When the band of the skeletal bend at CH bonded to two C and Hf (the lower in wavenumber of 2 such; 2 modes per cell) at the reacting site after the step O-Hf(C5H5)(NMe2)2* → O-HfH(C5H5)(NMe2)* + MeN=CH2 (earlier: HfCp(NMe2)3 binds at O-H and loses NMe2 as HNMe2) on α-cristobalite SiO2(101) with 4.9 single silanols per nm² (1.6 nm² cell) is calculated with r²SCAN+rVV10 (remark: not checked against measurements; the product may have lower forms), the integrated IR absorption intensity per cell, polarised along the surface normal is 0.2 km/mol. We ran PBEsol on the band of the Hf-O stretch of OH bonded to Hf (3 modes per cell) on hydroxylated ($\bar{1}$11) surface of monoclinic HfO$_2$ with 2.3 terminal OH/nm², 2.3 bridging OH/nm² and 2.3 H$_2$O/nm² (computational cell 1.3 nm² in area) (remark: not checked against measurements; less sure, as it couples to atoms that were held) and found that its integrated IR absorption intensity per cell, polarised along the surface normal is 34 km/mol.